Calculated properties

We ran BEEF-vdW on NaAcPb2S4 (I4/mmm) and found that its average electron effective mass is 0.19 mₑ. We ran r2SCAN+D3(BJ)-ATM on orthorhombic Al$_{2}$NP (Pmc2$_{1}$) and found that its average electron effective mass is 0.26 mₑ. When rhombohedral ZnAlAsS (R3m) is calculated with r2SCAN+rVV10, the average electron effective mass is 0.19 mₑ. We ran r2SCAN+D3(BJ) on Te2Se (R3m) (remark: doubtful) and found that its average electron effective mass is 0.15 mₑ.